Computed values

HSE06, on the structure from r²SCAN, of the electrons alone, at long wavelengths gives monoclinic Ir1 O6 Sr3 (space group P21/c) a linear birefringence of 0.048 and a refractive index n of 2.142.
r²SCANh, of the electrons alone, at long wavelengths gives monoclinic N2 O11 Sr2 Ti6 (space group C2/m) a linear birefringence of 0.276 and a refractive index n of 2.310.
r²SCANh, of the electrons alone, at long wavelengths gives trigonal Ga1 Ge1 O3 (space group P-31m) a linear birefringence of 0.064 and a refractive index n of 1.880.
r²SCANh, of the electrons alone, at long wavelengths predicts that rhombohedral Li2 Nb4 O11 (space group R-3c) has a linear birefringence of 0.068 and a refractive index n of 2.262.
r²SCANh, of the electrons alone, at long wavelengths predicts that monoclinic Be2 Te3 Zn1 (space group Cc) has a linear birefringence of 0.016 and a refractive index n of 2.638.
r²SCANh, of the electrons alone, at long wavelengths predicts that triclinic O7 Sc2 Ti2 (space group P-1) has a linear birefringence of 0.102 and a refractive index n of 2.225.
PBE0, of the electrons alone, at long wavelengths gives Rh2O3 (space group R-3c) a linear birefringence of 0.146 and a refractive index n of 2.909.
r²SCAN0, of the electrons alone, at long wavelengths gives rhombohedral Ba3 O9 Y4 (space group R32) a linear birefringence of 0.016 and a refractive index n of 1.882.